DFT results

- Li2BiNbO6 (space group No. 146), uniaxially strained by +1% along [0001]: LDA conduction-band effective mass 0.76 mₑ
- K3TaNb2O9 (space group Amm2), +1.5% biaxial strain in the (100) plane: r²SCAN longest K bond length in the first coordination shell 3.047 Å, lattice strain Δd/d0 of the (100) planes -0.728 %
- TaNbW2Se8 (space group No. 25), +1.6% biaxial strain parallel to (010), zero out-of-plane strain: GFN1-xTB (tight binding) average DOS within approximately ±0.4 eV of the Fermi level 0.455 states/eV per atom, strain energy per atom 4.989 meV/atom, average in-plane normal stress (+ tensile, − compressive) 2.609 GPa
- BaTiO3 (space group Pm-3m), on the lattice of SrTiO3: GGA-PBEsol computed Eg 1.9 eV; vs experiment: unstrained BaTiO3 (Pm-3m): band gap 3.41 eV (thermal gap from high-temperature equilibrium conductivity (above 600 C), conductivity minimum vs PO2)
- ScAlSi2O7 (space group No. 5), (100) plane strained biaxially by -1.5%: GGA-PBE conduction-band effective mass 1.91 mₑ
- MnSb2F12 (space group No. 2): r²SCAN+rVV10 formation enthalpy -2.6 eV per atom
- Cu3Au-type PdCu3, +2% biaxial strain parallel to (111), zero out-of-plane strain: MEAM (force field) strain energy per atom 10.27 meV/atom, average in-plane normal stress (+ tensile, − compressive) 6.426 GPa
- L21 TiCo2Mn: LDA average DOS within approximately ±0.2 eV of the Fermi level 0.553 states/eV per atom, ⟨vF⟩ 2.554 10⁵ m/s, degree of spin polarisation around EF 39.18 %, maximum local spin moment 2.902 Bohr magnetons